Computed values

Q: What does r²SCAN give for N_O with added H near the a-Al2O3/a-InGaZn4O7 interface (at a depth of 0.3 Å in amorphous Al2O3 from interface 1) (remark: one site in one model; this method missed its lab check)?
A: The d(O-H), q = 0 is 0.975 Å, the ω_e of the O-H stretch, charge state 0 is 3528 cm-1, the anharmonic O–H stretching frequency, charge state 0 is 3287 cm-1, the harmonic O-D stretch wavenumber at charge state 0 is 2568 cm-1 and the anharmonic O–D stretching-mode wavenumber (q = 0) is 2441 cm-1.

Task: estimate the r²SCAN result for an O vacancy with added H near the interface of amorphous HfO2 on amorphous Al2O3 (1.9 Å into the amorphous HfO2 from interface 1) (remark: one site in one model; the passivant doesn't stay bonded at the defect; this method missed its lab check).
Answer: d(O-H), q = +3 0.965 Å, ω_e of the O-H stretch, charge state +3 3712 cm-1, anharmonic O–H stretching frequency, charge state +3 3512 cm-1, harmonic O-D stretch wavenumber at charge state +3 2702 cm-1 and anharmonic O–D stretching-mode wavenumber (q = +3) 2596 cm-1

Q: What does r2SCAN+rVV10 give for an O dangling bond (backed by one Hf) with added H near the interface of amorphous HfO2 on monolayer MoS2 (at a depth of 2.0 Å in amorphous HfO2 from interface 1) (remark: one site in one model; this method missed its lab check)?
A: The d(O-H), q = 0 is 0.974 Å, the ω_e of the O-H stretch, charge state 0 is 3537 cm-1, the anharmonic O–H stretching frequency, charge state 0 is 3274 cm-1, the harmonic O-D stretch wavenumber at charge state 0 is 2575 cm-1 and the anharmonic O–D stretching-mode wavenumber (q = 0) is 2437 cm-1.

Q: What does r²SCAN give for an O vacancy with 2 H atoms added near the interface between orthorhombic Hf0.5Zr0.5O2(100) and amorphous SiO2 (at a depth of 1.9 Å in amorphous SiO2 from interface 1) (remark: one site in one model; the passivant doesn't stay bonded at the defect; this method missed its lab check)?
A: The d(O-H), q = +2 is 0.973 Å, the ω_e of the O-H stretch, charge state +2 is 3624 cm-1, the anharmonic O–H stretching frequency, charge state +2 is 3432 cm-1, the harmonic O-D stretch wavenumber at charge state +2 is 2638 cm-1 and the anharmonic O–D stretching-mode wavenumber (q = +2) is 2536 cm-1.